We ran rev-vdW-DF2//r2SCAN+rVV10 on O3 adsorbed on β-Si3N4(0001) with 6.0 Si-H and 6.0 NH per nm² (coverage 0.67 per nm², reacted: split into OH (with H from the surface, on Si), O (on Si) and O (on N), 2 O-O bonds opened) (remark: not checked against measurements; other products may be lower) and found that its reactive adsorption energy from the gas (negative if exothermic) is -4.13 eV.

We ran HSE06-D3//r2SCAN+rVV10 on GaEt3 adsorbed on fluorinated rutile TiO2(110), with 5.2 terminal F and 5.2 bridging F per nm² (coverage 0.87 per nm², reacted: split into GaC4H10 (on F) and C2H5 (on F), 1 Ga-C bond opened) (remark: not checked against measurements; the program warned about an electronic state; a self-trapped state could be lower; the gap nearly closes, so it's sensitive to the cell and method; depends on the slab's thickness; the surface is metastable, as it has a lower form) and found that its reactive adsorption energy from the gas (negative if exothermic) is -1.68 eV.

We ran RPBE-D3//r2SCAN+rVV10 on hexafluoroacetylacetone (enol) adsorbed on hydroxylated monoclinic HfO2(001), with 7.6 bridging OH per nm² (coverage 0.95 per nm², reacted: split into C5HO2F6 (on Hf) and H (on O), 1 O-H bond opened) (remark: not checked against measurements; other products may be lower) and found that its reactive adsorption energy from the gas (negative if exothermic) is -1.13 eV.

When BCl₃ adsorbed on the clean Ru(101̄0) surface (coverage 1.09 per nm², reacted: split into BCl (on Ru) and 2 × Cl (on Ru), 2 B-Cl bonds opened) is calculated with r2SCAN+rVV10 (remark: this method missed its lab check; other products may be lower), the reactive adsorption energy from the gas (negative if exothermic) is -4.41 eV.

When SiH₃(NiPr₂) on fluorinated r-SnO₂(110) with terminal and bridging F densities of 4.7 and 4.7 nm⁻² (coverage 0.78 per nm², reacted: its Si on 2 F, rearranged, and in the adsorbate 1 Si-H bond opened and 1 N-H bond formed) is calculated with r2SCAN+rVV10 (remark: not checked against measurements; electrons probably enter the slab's conduction band, so it's sensitive to the cell and method; depends on the slab's thickness; other products may be lower), the reactive adsorption energy from the gas (negative if exothermic) is -3.07 eV.